Computed values

formula  case  theory  remark  AIM charge of H [e]  approx. partial volume V_H [Å^3]  max. displacement u$_{max}$ of the host atoms (reached by Ta) [angstrom]
an extra H atom in amorphous Ta4N  in one cell, at the most stable site, with nearby atoms Ta 1.92, Ta 1.99, Ta 2.00 Å away  r²SCAN  a learned potential made the glass  -0.59  1.8  0.06